In2CO (space group R3m)
functional: GGA-PBE
formation energy: -0.1 eV/atom